Relaxed structures from a DFT study of Mn on Ga's site at the Ga core of the Lomer edge dislocation in GaAs (F-43m)

They can include metastable forms and reference structures, such as a clean host or a free molecule. Learned potentials proposed many of the starting structures, and made any amorphous part.

The defect in the dipole's cell (As280Ga279Mn, charge +2, net moment 4 μB), relaxed in r2SCAN:
560
Lattice="19.9079 -20.1493 -2.0116 19.9108 20.1493 1.9971 0 0 16.0337" pbc="T T T"
Ga 19.935 -18.008 -0.01
As 22.028 -16.575 -0.011
As 18.065 -16.508 -0.01
Ga 20.448 -12.253 -0.011
Ga 24.445 -12.301 -0.011
Ga 16.553 -12.136 -0.01
Ga 12.637 -11.971 -0.008
As 26.521 -10.9 -0.011
As 18.539 -10.75 -0.01
As 22.465 -10.824 -0.012
As 10.62 -10.663 -0.007
As 14.643 -10.668 -0.01
Ga 8.62 -6.665 -0.003
Ga 12.605 -6.665 -0.008
Ga 16.509 -6.556 -0.01
Ga 20.383 -6.478 -0.01
Ga 24.389 -6.475 -0.011
Ga 28.474 -6.387 -0.011
Ga 32.58 -6.386 -0.011
As 10.615 -5.356 -0.001
As 6.716 -5.217 -0.001
As 14.511 -5.211 -0.007
As 18.368 -5.032 -0.009
As 22.33 -5.028 -0.009
As 26.364 -4.979 -0.011
As 34.687 -4.979 -0.013
As 30.526 -4.86 -0.012
Ga 9.376 -1.21 0.011
Ga 11.819 -1.212 0.003
Ga 5.515 -0.836 -0.019
Ga 15.677 -0.81 -0.006
Ga 1.514 -0.748 -0.003
Ga 19.702 -0.741 -0.008
Ga 23.74 -0.7 -0.009
Ga 37.308 -0.7 -0.015
Ga 27.828 -0.621 -0.011
Ga 33.226 -0.621 -0.014
As 19.534 -19.404 1.996
Ga 22.26 -15.151 1.991
Ga 18.293 -15.095 1.994
As 24.36 -13.766 1.985
As 20.332 -13.675 1.992
As 16.479 -13.511 1.995
Ga 18.542 -9.358 1.993
Ga 22.468 -9.375 1.992
Ga 26.509 -9.407 1.992
Ga 10.617 -9.322 1.998
Ga 14.637 -9.324 1.994
As 8.607 -8.007 2.001
As 12.629 -8.005 1.997
As 16.588 -7.924 1.994
As 20.484 -7.902 1.993
As 24.474 -7.937 1.993
As 28.516 -7.885 1.993
Ga 10.61 -4.023 1.999
Ga 6.818 -3.853 2.004
Ga 14.384 -3.848 1.995
Ga 18.168 -3.62 1.995
Ga 22.143 -3.598 1.995
Ga 26.23 -3.524 1.993
Ga 34.821 -3.524 1.992
Ga 30.527 -3.367 1.993
As 8.776 -2.514 1.999
As 12.433 -2.5 2.001
As 5.089 -2.215 2
As 16.117 -2.204 1.998
As 20.059 -2.145 1.997
As 24.068 -2.117 1.995
As 36.978 -2.118 1.989
As 28.229 -2.024 1.993
As 32.822 -2.024 1.991
Mn 8.333 1.915 1.999
Ga 13.07 1.957 2.003
Ga 4.035 2.083 2.002
Ga 17.198 2.101 2
Ga 21.206 2.146 1.997
Ga 25.14 2.207 1.996
Ga 35.917 2.208 1.988
Ga 28.797 2.686 1.991
Ga 32.261 2.686 1.991
As 10.732 3.112 2.004
As 6.24 3.367 2.004
As 15.034 3.468 2.004
As 19.119 3.583 2.001
As 23.082 3.64 1.998
As 26.776 3.94 1.993
As 34.282 3.941 1.989
As 30.529 4.285 1.991
Ga 8.61 7.697 2.002
Ga 12.645 7.718 2.002
Ga 16.711 7.861 2.002
Ga 20.701 7.898 2
Ga 24.595 8.013 1.995
Ga 28.513 8.178 1.992
As 10.621 9.23 2.001
As 14.637 9.264 2.001
As 18.689 9.333 2.001
As 22.61 9.399 1.998
As 26.507 9.481 1.994
Ga 24.627 13.591 1.995
Ga 16.756 13.676 1.999
Ga 20.757 13.67 1.998
As 18.811 15.12 1.997
As 22.768 15.11 1.996
Ga 19.941 -18.005 3.999
As 22.036 -16.569 3.997
As 18.068 -16.508 3.999
Ga 20.448 -12.253 3.996
Ga 24.446 -12.302 3.992
Ga 16.553 -12.135 3.999
Ga 12.637 -11.97 4.001
As 26.521 -10.9 3.994
As 18.539 -10.75 3.997
As 22.465 -10.825 3.993
As 10.62 -10.663 4.002
As 14.643 -10.668 3.999
Ga 8.62 -6.665 4.004
Ga 12.604 -6.663 4
Ga 16.51 -6.555 3.997
Ga 20.384 -6.478 3.997
Ga 24.39 -6.476 3.997
Ga 28.474 -6.387 3.997
Ga 32.58 -6.386 3.997
As 10.613 -5.356 4.001
As 6.715 -5.218 4.006
As 14.511 -5.212 3.999
As 18.369 -5.033 3.998
As 22.331 -5.029 3.999
As 26.364 -4.979 3.997
As 34.686 -4.979 3.996
As 30.526 -4.86 3.997
Ga 9.381 -1.206 3.983
Ga 11.824 -1.214 3.998
Ga 5.511 -0.836 4.019
Ga 15.68 -0.811 4.002
Ga 1.514 -0.748 4.008
Ga 19.704 -0.741 4.001
Ga 23.741 -0.699 4
Ga 37.308 -0.7 3.994
Ga 27.828 -0.621 3.998
Ga 33.225 -0.621 3.995
As 7.661 0.516 3.998
As 13.494 0.539 3.998
As 3.642 0.685 4.007
As 17.569 0.695 4.005
As 21.6 0.747 4.002
As 25.632 0.82 4
As 35.419 0.822 3.993
As 29.285 1.349 3.996
As 31.771 1.35 3.995
Ga 10.673 4.632 3.992
Ga 6.418 4.865 3.985
Ga 14.844 4.909 4.008
Ga 18.891 5.005 4.005
Ga 22.857 5.055 4.002
Ga 26.685 5.311 3.997
Ga 34.376 5.312 3.993
Ga 30.531 5.583 3.995
As 8.599 6.18 3.997
As 12.678 6.224 4.014
As 16.807 6.409 4.009
As 20.821 6.476 4.005
As 24.672 6.638 4
As 28.522 6.846 3.996
As 32.539 6.846 3.994
Ga 10.621 10.736 4.004
Ga 14.642 10.752 4.006
Ga 18.68 10.778 4.005
Ga 22.602 10.792 4.002
Ga 26.507 10.825 3.998
As 16.674 12.217 4.004
As 20.662 12.248 4.003
As 24.558 12.224 4.001
As 12.63 12.266 4.005
Ga 18.994 16.55 4.002
Ga 22.957 16.521 4
As 21.072 17.998 4
As 19.542 -19.403 6.004
Ga 18.291 -15.093 6.003
Ga 22.257 -15.146 6.001
As 20.329 -13.673 6.001
As 24.349 -13.748 6
As 16.477 -13.51 6.004
Ga 18.543 -9.358 6.001
Ga 22.469 -9.376 5.999
Ga 26.509 -9.407 6
Ga 10.617 -9.321 6.006
Ga 14.637 -9.322 6.003
As 8.607 -8.007 6.008
As 12.628 -8.004 6.004
As 16.588 -7.924 6.002
As 20.485 -7.903 6.001
As 24.474 -7.937 6.001
As 28.516 -7.885 6.001
Ga 10.607 -4.012 5.992
Ga 6.825 -3.849 6.004
Ga 14.388 -3.848 6
Ga 18.172 -3.622 6.003
Ga 22.144 -3.599 6.003
Ga 26.231 -3.525 6.002
Ga 34.821 -3.524 6
Ga 30.527 -3.367 6.001
As 8.775 -2.493 6.011
As 12.437 -2.499 6.002
As 5.086 -2.223 6.02
As 16.121 -2.206 6.004
As 20.061 -2.146 6.005
As 24.069 -2.118 6.003
As 36.978 -2.118 5.998
As 28.229 -2.024 6.002
As 32.822 -2.023 6
Ga 8.171 1.886 6
Ga 13.04 1.909 6.007
Ga 4.042 2.089 6.008
Ga 17.181 2.097 6.008
Ga 21.199 2.145 6.006
Ga 25.137 2.207 6.004
Ga 35.919 2.208 5.997
Ga 28.796 2.686 6
Ga 32.261 2.687 5.999
As 10.619 3.095 6
As 6.234 3.451 6.01
As 14.995 3.458 6.012
As 19.105 3.581 6.01
As 23.076 3.64 6.007
As 26.774 3.94 6.001
As 34.282 3.941 5.998
As 30.528 4.285 5.999
Ga 8.608 7.697 5.999
Ga 12.644 7.721 6.014
Ga 16.711 7.862 6.012
Ga 20.7 7.899 6.009
Ga 24.595 8.013 6.004
Ga 28.513 8.178 6
As 10.62 9.23 6.008
As 14.636 9.265 6.013
As 18.688 9.333 6.011
As 22.61 9.399 6.007
As 26.507 9.48 6.003
Ga 24.627 13.591 6.006
Ga 16.755 13.676 6.009
Ga 20.757 13.669 6.007
As 18.811 15.12 6.006
As 22.767 15.11 6.005
Ga 19.943 -18.004 8.008
As 22.038 -16.567 8.006
As 18.069 -16.508 8.007
Ga 20.445 -12.251 8.006
Ga 24.44 -12.293 8.006
Ga 16.551 -12.134 8.008
Ga 12.635 -11.97 8.009
As 26.517 -10.896 8.006
As 22.461 -10.82 8.005
As 10.618 -10.662 8.011
As 14.64 -10.666 8.009
As 18.537 -10.749 8.007
Ga 8.622 -6.662 8.009
Ga 12.601 -6.656 8.003
Ga 16.511 -6.555 8.005
Ga 20.385 -6.48 8.006
Ga 24.39 -6.477 8.006
Ga 28.473 -6.388 8.006
Ga 32.578 -6.387 8.006
As 10.61 -5.345 8.005
As 6.718 -5.213 8.012
As 14.513 -5.211 8.005
As 18.371 -5.034 8.007
As 22.332 -5.03 8.007
As 26.364 -4.98 8.006
As 34.686 -4.979 8.005
As 30.525 -4.861 8.005
Ga 9.399 -1.222 8.016
Ga 11.833 -1.234 8.012
Ga 5.531 -0.824 8.016
Ga 15.685 -0.818 8.01
Ga 1.523 -0.745 8.015
Ga 19.703 -0.742 8.009
Ga 23.74 -0.7 8.008
Ga 37.312 -0.699 8.002
Ga 27.828 -0.621 8.006
Ga 33.227 -0.621 8.003
As 7.732 0.52 8.022
As 13.491 0.527 8.014
As 3.66 0.694 8.015
As 17.566 0.695 8.013
As 21.598 0.747 8.01
As 25.631 0.82 8.008
As 35.422 0.822 8.001
As 29.285 1.349 8.004
As 31.771 1.35 8.003
Ga 10.618 4.623 8.007
Ga 6.407 4.902 8.012
Ga 14.828 4.904 8.014
Ga 18.883 5.005 8.013
Ga 22.853 5.055 8.011
Ga 26.683 5.311 8.006
Ga 34.375 5.312 8.002
Ga 30.53 5.583 8.003
As 8.585 6.2 8.012
As 12.652 6.205 8.013
As 16.795 6.404 8.015
As 20.816 6.475 8.014
As 24.669 6.637 8.008
As 28.52 6.846 8.005
As 32.538 6.847 8.002
Ga 10.618 10.736 8.012
Ga 14.641 10.752 8.016
Ga 18.679 10.778 8.014
Ga 22.601 10.791 8.012
Ga 26.507 10.824 8.008
As 16.674 12.217 8.014
As 20.661 12.247 8.011
As 24.557 12.221 8.009
As 12.628 12.265 8.013
Ga 22.951 16.516 8.012
Ga 18.994 16.55 8.011
As 21.072 17.999 8.01
As 19.542 -19.403 10.012
Ga 18.292 -15.093 10.011
Ga 22.258 -15.146 10.011
As 20.329 -13.673 10.01
As 24.349 -13.749 10.011
As 16.477 -13.511 10.011
Ga 18.541 -9.356 10.011
Ga 22.468 -9.376 10.012
Ga 26.509 -9.407 10.013
Ga 10.617 -9.319 10.013
Ga 14.633 -9.317 10.011
As 8.608 -8.002 10.016
As 12.624 -7.996 10.012
As 16.586 -7.922 10.011
As 20.484 -7.902 10.012
As 24.474 -7.937 10.012
As 28.515 -7.885 10.011
Ga 10.609 -4.025 10.016
Ga 6.828 -3.854 10.02
Ga 14.392 -3.855 10.011
Ga 18.172 -3.624 10.011
Ga 22.144 -3.599 10.012
Ga 26.231 -3.525 10.01
Ga 34.822 -3.524 10.008
Ga 30.527 -3.367 10.01
As 8.783 -2.513 10.015
As 12.44 -2.511 10.019
As 5.098 -2.216 10.018
As 16.122 -2.208 10.015
As 20.061 -2.146 10.014
As 24.069 -2.118 10.012
As 36.981 -2.117 10.006
As 28.229 -2.024 10.01
As 32.823 -2.023 10.008
Ga 8.186 1.917 10.017
Ga 13.043 1.906 10.018
Ga 4.047 2.095 10.019
Ga 17.179 2.096 10.016
Ga 21.197 2.145 10.014
Ga 25.136 2.207 10.012
Ga 35.92 2.209 10.005
Ga 28.796 2.686 10.008
Ga 32.261 2.686 10.007
As 10.617 3.099 10.019
As 6.237 3.461 10.017
As 14.993 3.459 10.02
As 19.102 3.581 10.018
As 23.075 3.639 10.015
As 26.774 3.939 10.01
As 34.282 3.94 10.006
As 30.528 4.285 10.008
Ga 8.605 7.706 10.018
Ga 12.633 7.708 10.019
Ga 16.705 7.859 10.018
Ga 20.698 7.898 10.017
Ga 24.594 8.013 10.013
Ga 28.513 8.179 10.009
As 10.618 9.232 10.018
As 14.628 9.258 10.018
As 18.684 9.33 10.018
As 22.608 9.398 10.015
As 26.506 9.48 10.012
Ga 24.629 13.593 10.011
Ga 16.756 13.677 10.017
Ga 20.756 13.668 10.016
As 18.812 15.121 10.015
As 22.767 15.108 10.015
Ga 19.941 -18.005 12.016
As 22.037 -16.569 12.014
As 18.068 -16.508 12.015
Ga 20.447 -12.252 12.015
Ga 24.446 -12.303 12.02
Ga 16.552 -12.134 12.014
Ga 12.636 -11.97 12.016
As 26.521 -10.9 12.019
As 22.466 -10.825 12.018
As 10.62 -10.661 12.017
As 14.641 -10.666 12.014
As 18.539 -10.75 12.015
Ga 8.623 -6.663 12.022
Ga 12.601 -6.659 12.02
Ga 16.509 -6.555 12.016
Ga 20.383 -6.478 12.016
Ga 24.39 -6.476 12.015
Ga 28.474 -6.387 12.015
Ga 32.58 -6.386 12.014
As 10.611 -5.346 12.029
As 6.719 -5.215 12.025
As 14.511 -5.211 12.02
As 18.368 -5.033 12.017
As 22.33 -5.029 12.016
As 26.364 -4.98 12.015
As 34.687 -4.979 12.012
As 30.526 -4.861 12.014
Ga 9.398 -1.224 12.018
Ga 11.832 -1.233 12.02
Ga 5.532 -0.825 12.021
Ga 15.683 -0.818 12.018
Ga 1.524 -0.745 12.024
Ga 19.702 -0.742 12.017
Ga 23.74 -0.7 12.016
Ga 37.312 -0.699 12.01
Ga 27.828 -0.622 12.014
Ga 33.227 -0.621 12.012
As 7.732 0.518 12.009
As 13.491 0.528 12.026
As 3.66 0.693 12.022
As 17.566 0.694 12.022
As 21.597 0.747 12.018
As 25.631 0.82 12.017
As 35.423 0.822 12.009
As 29.285 1.349 12.013
As 31.771 1.35 12.012
Ga 10.618 4.622 12.031
Ga 6.407 4.902 12.024
Ga 14.828 4.903 12.025
Ga 18.883 5.004 12.022
Ga 22.853 5.054 12.019
Ga 26.683 5.31 12.014
Ga 34.375 5.312 12.01
Ga 30.53 5.583 12.012
As 8.586 6.199 12.025
As 12.652 6.204 12.025
As 16.795 6.403 12.023
As 20.816 6.474 12.022
As 24.669 6.637 12.017
As 28.52 6.845 12.013
As 32.538 6.846 12.01
Ga 10.618 10.735 12.024
Ga 14.641 10.751 12.019
Ga 18.679 10.776 12.02
Ga 22.603 10.793 12.018
Ga 26.509 10.827 12.014
As 16.673 12.217 12.019
As 20.66 12.246 12.019
As 24.56 12.225 12.017
As 12.628 12.265 12.022
Ga 22.959 16.521 12.017
Ga 18.997 16.551 12.018
As 21.077 18.001 12.017
As 19.534 -19.405 14.019
Ga 22.26 -15.151 14.021
Ga 18.292 -15.094 14.019
As 24.361 -13.767 14.026
As 20.332 -13.675 14.018
As 16.479 -13.51 14.019
Ga 18.542 -9.358 14.019
Ga 22.468 -9.376 14.019
Ga 26.509 -9.407 14.021
Ga 10.617 -9.322 14.022
Ga 14.637 -9.324 14.019
As 8.608 -8.006 14.026
As 12.629 -8.006 14.022
As 16.588 -7.924 14.02
As 20.484 -7.902 14.02
As 24.474 -7.937 14.019
As 28.516 -7.885 14.019
Ga 10.611 -4.016 14.038
Ga 6.829 -3.85 14.034
Ga 14.384 -3.849 14.023
Ga 18.168 -3.622 14.021
Ga 22.142 -3.598 14.02
Ga 26.23 -3.524 14.019
Ga 34.821 -3.524 14.016
Ga 30.527 -3.367 14.018
As 8.781 -2.498 14.021
As 12.436 -2.495 14.036
As 5.088 -2.225 14.015
As 16.117 -2.204 14.026
As 20.058 -2.145 14.022
As 24.068 -2.117 14.02
As 36.978 -2.118 14.014
As 28.229 -2.024 14.018
As 32.822 -2.024 14.016
Ga 8.171 1.881 14.033
Ga 13.037 1.909 14.031
Ga 4.043 2.088 14.03
Ga 17.18 2.096 14.025
Ga 21.198 2.145 14.022
Ga 25.137 2.207 14.021
Ga 35.919 2.208 14.013
Ga 28.796 2.686 14.017
Ga 32.261 2.686 14.016
As 10.617 3.093 14.038
As 6.236 3.448 14.025
As 14.995 3.457 14.03
As 19.105 3.58 14.027
As 23.076 3.639 14.023
As 26.774 3.939 14.018
As 34.282 3.94 14.014
As 30.528 4.285 14.016
Ga 8.608 7.696 14.037
Ga 12.644 7.719 14.023
Ga 16.71 7.861 14.025
Ga 20.7 7.899 14.024
Ga 24.595 8.014 14.02
Ga 28.513 8.179 14.016
As 10.62 9.229 14.028
As 14.636 9.264 14.023
As 18.688 9.332 14.025
As 22.61 9.399 14.022
As 26.508 9.481 14.018
Ga 24.629 13.593 14.023
Ga 16.755 13.676 14.024
Ga 20.755 13.668 14.022
As 18.811 15.12 14.022
As 22.767 15.107 14.018
As 7.661 0.515 16.038
As 13.492 0.54 16.044
As 3.643 0.683 16.03
As 17.568 0.695 16.03
As 21.599 0.746 16.027
As 25.632 0.82 16.025
As 35.419 0.822 16.017
As 29.285 1.349 16.021
As 31.771 1.349 16.02
Ga 10.672 4.629 16.046
Ga 14.844 4.908 16.03
Ga 18.89 5.005 16.029
Ga 22.857 5.055 16.027
Ga 26.685 5.311 16.022
Ga 34.376 5.312 16.018
Ga 30.531 5.583 16.02
As 8.6 6.179 16.04
As 12.678 6.222 16.024
As 16.806 6.409 16.03
As 20.821 6.476 16.029
As 24.672 6.638 16.024
As 28.522 6.846 16.021
As 32.539 6.847 16.018
Ga 10.621 10.736 16.031
Ga 14.642 10.752 16.029
Ga 18.68 10.777 16.029
Ga 22.602 10.791 16.026
Ga 26.507 10.825 16.023
As 16.674 12.217 16.029
As 20.662 12.247 16.027
As 24.558 12.222 16.025
As 12.63 12.266 16.03
Ga 18.994 16.55 16.026
Ga 22.953 16.516 16.021
As 21.072 17.999 16.023
Ga 6.42 4.862 16.052
